Compound  Symmetry  System  Method  Remark  Lowest stable charge [e]
Al7BN8  #8  tantalum interstitial defect, chemically ordered alloy  r²SCAN with HSE06 band edges  a lower state may be missing; a charge may not be stable; the carriers may be the host's own; a further charge may be stable  -2